With HSE06 hybrid DFT, we obtain for As1 Ce1 Cl2 Cs2 S3 (space group #62) a calculated least direct gap of 3.02 eV. With HSE06 hybrid DFT, we obtain for As1 K1 S3 (space group #4) a calculated band gap of 2.67 eV. With r2SCAN+U, we obtain for La2 Mo1 O6 Zn1 (space group #2) an electron mass (at 23° from the normal to the ac plane) of 5.8 m_e, an electron mass (at 18° from [1−1−1]) of 15 m_e and an electron mass (at 18° from a) of 35 m_e. With r2SCAN meta-GGA, we obtain for MgRh3In2 (space group P4/mmm) an elastic constant (C11) of 239 GPa, an elastic constant (C12) of 115 GPa, an elastic constant (C13) of 112 GPa, an elastic constant (C33) of 242 GPa, an elastic constant (C44) of 90.3 GPa and an elastic constant (C66) of 94.0 GPa.